[GGA-PBE] Au2Cu in P-3m1, #164, Fe-for-Cu substitution, 1 of 9 replaced: density of states within about 0.4 eV of the Fermi level = 0.379 states/eV per atom, spin polarisation near the Fermi level = -22.80 %, net spin moment of the cell = 3.228 μB, largest spin moment on one atom = 3.062 μB
[r²SCAN] Ta3MoO6 in R3: density = 10.78 g/cm³, mean distance to the nearest neighbour = 2.093 Å, lattice constant a = 4.850 Å, lattice constant c = 16.67 Å, mean distance from Ta to its 6 nearest neighbours = 2.117 Å